Task: estimate the LAK on r2SCAN geometries result for a Zn atom (bonded to 4 O; 2.89 Å from the defect) at an O vacancy holding two H (charge 0; as two H on metals; the missing O was bonded to 2 Ga and 1 Zn; nearest metals Ga at 1.7 Å, Ga at 1.9 Å, Zn at 3.4 Å, In at 3.9 Å and Ga at 4.1 Å) in InGaZnO₄ (amorphous, low density, 5.24 g/cm³) (remark: such values missed their lab check; a learned potential made the glass).
Answer: ⁶⁷Zn quadrupolar coupling constant C_Q -19.3 MHz